{"compound": "Rb₃GdSb₂O₆", "space_group": "P3̄m1, #164", "method": "r2SCAN shifted to the HSE06 gap", "threshold energy for direct absorption of 1 per micrometer [eV]": 4.13, "calculated onset energy in excess of the band gap E_g [eV]": 0.35, "threshold energy for direct absorption of 10 per micrometer [eV]": 4.44, "direct absorption coefficient at 589 nm [per μm]": 0.00, "maximum theoretical PV efficiency for a 0.5-micrometer-thick absorber (direct absorption only) [%]": 0.0}
{"compound": "CsScCl₂F₂", "space_group": "P4/mmm, #123", "method": "r2SCAN+rVV10 shifted to the HSE06 gap", "threshold energy for direct absorption of 1 per micrometer [eV]": 6.23, "calculated onset energy in excess of the band gap E_g [eV]": 0.05, "threshold energy for direct absorption of 10 per micrometer [eV]": 6.29, "direct absorption coefficient at 589 nm [per μm]": 0.00, "maximum theoretical PV efficiency for a 0.5-micrometer-thick absorber (direct absorption only) [%]": 0.0}